| compound | symmetry | system | theory | remark | result | expt. |
|---|---|---|---|---|---|---|
| tetragonal Ni3PdPtFe3 | P4mm, tetragonal | neutral nickel-on-platinum antisite defect (Ni_Pt), 32 atoms per supercell | DFT-r2SCAN | - | density of states within about 0.4 eV of the Fermi level 0.747 states/eV per atom; spin polarisation near the Fermi level -63.35 %; net spin moment of the cell 48.47 μB; largest spin moment on one atom 3.277 μB | - |
| orthorhombic ICl | Cmcm, orthorhombic | tellurium at the iodine position (Te_I), sublattice concentration 1/16 | optPBE-vdW | - | calculated gap between filled and empty levels 0.287 eV | - |
| monoclinic ZnCdMg2Se4 | Cm, monoclinic | - | DFT-PBEsol | - | lowest optical phonon at the zone centre (negative if imaginary) 39.48 cm⁻¹ | - |
| monoclinic Sn2Ge2S3Se5 | Pm, monoclinic | - | PET-MAD-S 1.6+D3(BJ) (machine-learned potential) | - | energy of formation -0.35 eV/atom | - |
| tetragonal V2MnO4 | I4_1/amd, tetragonal | - | r2SCAN+rVV10 | not the ground state; doubtful: the cells may differ in a second way, such as a distortion that only some of them made, so their differences needn't come from the stated change | density of states within about 0.4 eV of the Fermi level 0.567 states/eV per atom | - |
| cubic MoSe2 | Pa-3, cubic | - | SevenNet-l3i5 (machine-learned potential) | - | volume 20.2 Å³/atom | - |
| (100) orthorhombic CuAsSe surface | Pnma, orthorhombic | 17.4 Å thick film | DFT-HSE06 | - | ionization energy 4.71 eV | - |
| (110) tetragonal AuMgCa2 surface | P4/mmm, tetragonal | 10.2 Å thick film | DFT-r2SCAN | - | work function 2.80 eV | - |
| orthorhombic In4PAs3 | Pmn2_1, orthorhombic | neutral arsenic-on-phosphorus antisite defect (As_P), 32 atoms per supercell | DFT-r2SCAN | - | calculated widest gap near the Fermi level 0.254 eV; calculated gap between filled and empty levels 0.254 eV | - |
| 4H-AgI | P63mc | sheet, 4 layers | optPBE-vdW | - | calculated band gap 1.63 eV | bulk AgI (wurtzite, P63mc): band gap = 2.8 eV (300 K) |
| tetragonal Ag2MgGeO4 | I-4, tetragonal | - | DFT-r2SCAN | - | hole mass (harmonic mean over directions) 2.672 m_e | - |
| Cr3Si-type PtNb3 | - | - | SCAN | - | density of states within about 0.4 eV of the Fermi level 1.052 states/eV per atom | - |
| monoclinic Mo2Ta2Si2BC5 | Cm, monoclinic | closely spaced dopants | DFT-r2SCAN | doubtful: the cells may differ in a second way, such as a distortion that only some of them made, so their differences needn't come from the stated change | interaction energy of the pair (negative for attraction) -5.715 eV | - |
| L12 AgPt3 | - | gallium at the platinum position (Ga_Pt), 8.33% Ga-doped | DFT-HSE06 | - | density of states within about 0.4 eV of the Fermi level 0.553 states/eV per atom | - |
| monoclinic Sn4TiS5Se5 | Cm, monoclinic | free-standing 2D crystal, 2L | rVV10 | - | cleavage energy 0.38 J/m2 | - |
| rhombohedral Cu6PtPdCd4 | R-3m, rhombohedral | - | PET-OMat-S (machine-learned potential) | - | volume 15.6 Å³/atom | - |
| tetragonal Y4CS3 | I4/mmm, tetragonal | - | DFT-r2SCAN | - | density of states within about 0.2 eV of the Fermi level 0.294 states/eV per atom | - |
| tetragonal Pd2Ti | I4/mmm, tetragonal | copper at the titanium position (Cu_Ti), sublattice concentration 1/9 | r2SCAN+SOC | - | density of states within about 0.4 eV of the Fermi level 0.585 states/eV per atom | - |
| tetragonal Al2Lu5YN2 | I4/mmm, tetragonal | - | DFT-r2SCAN | - | reflectance at 589 nm 53.69 %; refractive index at 589 nm 3.863; extinction coefficient at 589 nm 3.118; refractive index at 193 nm 1.275; extinction coefficient at 193 nm 1.585 | - |
| tetragonal Hf3Ge2 | P4/mbm, tetragonal | molybdenum at the germanium position (Mo_Ge), sublattice concentration 1/12 | DFT-r2SCAN | - | lattice constant a 7.148 Å; lattice constant c 3.703 Å; mean distance from the doped site to its 9 nearest neighbours 2.786 Å; change in volume per atom 0.960 % | - |
| cubic Fe26Al | Fm-3m, cubic | - | DFT-HSE06 | - | density of states within about 0.4 eV of the Fermi level 0.554 states/eV per atom; spin polarisation near the Fermi level -51.37 %; largest spin moment on one atom 3.148 μB | - |
| Pd2Ge | P31m | In substituting for Ge (site 1 of 2), 1 in 9 | DFT-r2SCAN | - | density of states within about 0.4 eV of the Fermi level 0.264 states/eV per atom | - |
| rhombohedral SnIn5Ag3Au3Pd3 | R3, rhombohedral | - | DFT-HSE06 | - | energy of formation -0.28 eV/atom | - |
| monoclinic MoOCl3 | P2_1/c, monoclinic | niobium at the molybdenum position (Nb_Mo), sublattice concentration 1/8 | r2SCAN+rVV10 | - | lattice constant a 5.664 Å; lattice constant b 13.43 Å; lattice constant c 6.022 Å; mean distance from the doped site to its nearest neighbour 1.680 Å; change in volume per atom 0.638 % | - |